Simulation summary

Task: estimate the RPBE//rev-vdW-DF2 result for HCHO adsorbed on the silicon-terminated (021) face of the C49 polymorph of TiSi₂ (a axis shortest, b axis longest) (remark: the same calculation in rev-vdW-DF2 missed its lab check; the surface itself rearranges).
Answer: adsorption energy E_ads (negative = bound) -1.13 eV and formation energy relative to CH₄(g), H₂O(g) and H₂(g) 1.24 eV